First-principles data

Calculations on the C_O–V_O center in monoclinic ZrO₂ (charge -1, spin 1/2, on the O site with 4 Zr at a mean 2.21 Å and the O site with 3 Zr at a mean 2.09 Å, about C1 symmetry, nucleus: Zr with 6 O at 2.04 to 2.28 Å, with the most spin) with hybrid DFT (HSE06) (remark: hardly checked against measurements for such a metal; the orbital term is left out, and may be large; the isotropic part lacks core polarization) yield an axial ⁹¹Zr hyperfine coupling b (A∥ = a + 2b) of -15.4 MHz.

With CCSD(T)//ωB97X-D3(BJ), we obtain for the gas-phase dissociative ionization e⁻ + Ni(MeCp) → Ni + MeCp⁺ + 2 e⁻ (remark: not checked against measurements; a ground state's spin is unsure) a thermochemical threshold energy at 0 K of 11.25 eV.

Calculations on the gas-phase reaction SnH3F → SnH2F + H with PBE0-D3(BJ) yield a bond dissociation enthalpy at 298 K of 302.2 kJ/mol and a reaction entropy at 298 K and 1 bar of 125 J/(mol K).

With r2SCAN+rVV10, we obtain for the etch step (*Si)2(*SiF)Si• + Cl2(g) → (*Si)2(*SiF)SiCl + Cl(g) (the dangling bond taking Cl from Cl2) on dimer-reconstructed Si(100)-(2×1) surface with each dimer atom capped by one F (1.18 nm² surface cell) (remark: this method missed its lab check on barriers; no saddle was found; other bonds change too; semilocal DFT tends to lower or remove radicals' barriers; the barrier from the intact adsorbed state is unknown; the path was followed in a higher electronic state) an overall barrier (largest rise from any state to a later one, desorption included) of 1.90 eV.

With PBE0-D3(BJ)//ωB97X-D3(BJ), we obtain for gaseous COI2 (name: diiodooxocarbon) a vertical ionization energy of 9.50 eV and an adiabatic ionization energy of 9.43 eV.

Calculations on H interstitial in an amorphous In-Zn mixed oxide (In:Zn = 1:1 by moles of metal) (N = 162 atoms, sample 6) with DD-PBE0 + transition-state theory with r2SCAN prefactors (remark: a learned potential made the glass; the activation energy is too high, to judge by measurements; the highest saddle's energy is only estimated) yield an activation energy of the defect's diffusivity (charge +1, 100 to 400 °C) of 1.01 eV and a log10 of the diffusivity's Arrhenius prefactor in cm²/s (charge +1, 100 to 400 °C) of -2.3.

With PBE0-D3(BJ)//ωB97X-D3(BJ), we obtain for the gas-phase dissociative electron attachment e⁻ + HfF4(AsH3) → HfF3(AsH3)⁻ (as loosely held pieces) + F (remark: not checked against measurements) a thermochemical threshold energy at 0 K of 5.80 eV.

Calculations on P21/c Hf₀.₅Zr₀.₅O₂ with 12.5% of the cations replaced by Al, charge-balanced by O vacancies at 3.12% site concentration (unstressed, disorder represented by a single Hf₁₄Zr₁₄Al₄O₆₂ quasirandom cell) with DFT (PBEsol) (remark: not checked against measurements; the polar phase is strongly distorted; a more distorted form of the stress-free polar phase is lower) yield an energy relative to the polar Pca21 phase of -63.6 meV per formula unit.